First-principles data

| compound | space group | system | theory | C_Q(¹⁴N) [MHz] | net unpaired spin inside the atomic Voronoi polyhedron [electrons] |
|---|---|---|---|---|---|
| wurtzite AlN | P63mc | Ag on Al's site, charge -1, spin 1/2, about C3v symmetry, nucleus: N with 4 Al at 1.88 to 1.91 Å, 2.9 Å from the atom with the most spin, mean of 3 alike | r2SCAN on HSE06 geometries | 0.09 | 0.020 |
| hexagonal GaN | - | iron-calcium pair (Fe_Ga–Ca_Ga), charge 0, spin 2, about Cs symmetry, nucleus: N with 1 Fe at 1.82 Å, 2 Ga at 1.96 Å and 1 Ca at 2.28 Å, 1.82 Å from the atom with the most spin | r2SCAN on HSE06 geometries | 1.74 | 0.058 |